## HgSnAs2 (I-42d), (211) surface
r2SCAN+rVV10 results
surface energy: 0.6 J/m2

## tetragonal Mg₃Ag₄(105) surface (I4/mmm)
r2SCAN meta-GGA results
surface energy: 1.0 J/m2

## tetragonal AgHg₂GaTe₄(001) surface (I4̄2m)
r2SCAN+rVV10 results
surface energy: 0.2 J/m2

## tetragonal La₄Pb₂O(001) surface (I4/mmm)
r2SCAN meta-GGA results
surface energy: 0.4 J/m2